Calculated properties

Q: What does PET-MAD (on structures that it relaxed, not DFT) give for the (100) surface of Gd2Ni2Al (Immm)?
A: The dissociative adsorption barrier of gas-phase N2 (MLIP, on MLIP-relaxed structures) is 0.46 eV and the energy barrier for N2(ads) dissociation from a machine learning force field (MLFF), with structures optimised by the same model is 1.28 eV.